CaAlPaO5 (C2/c) by r2SCAN meta-GGA -> average electron effective mass 36.00 mₑ
SmH3 (P-3c1) by r2SCAN meta-GGA -> average electron effective mass 0.46 mₑ
BaB2S4 (Cc) by r2SCAN meta-GGA -> average electron effective mass 1.30 mₑ
Sr2CdTeO6 (P2_1/c) by r2SCAN meta-GGA -> average electron effective mass 0.42 mₑ
Li4BiScO6 (C2) by r2SCAN meta-GGA -> average electron effective mass 0.77 mₑ
TiCoBeGa (F-43m) by r2SCAN meta-GGA -> average electron effective mass 2.20 mₑ
PuSeBr (Pmmn) by r2SCAN+rVV10 -> average electron effective mass 6.90 mₑ
Mn3PtO8 (R-3m) by r2SCAN+U+rVV10 -> average electron effective mass 1.50 mₑ